Crystal & Method & Remark & Result \\
\hline
amorphous Zr0.9Al0.1O1.95 on 4H-SiC & r²SCAN & a learned potential made the glass & gate dielectric density 5.057 g cm⁻³; optical dielectric constant of the insulator 4.309 \\
ML phosphorene on a Zr(10-10) electrode & r2SCAN+rVV10 & the sheet didn't stay whole & unrelaxed work of separation W_sep 5.752 J/m^2; interface distance d 1.457 Å; contact work function 3.840 eV; E_vac(with sheet) − E_vac(without sheet) 0.748 eV \\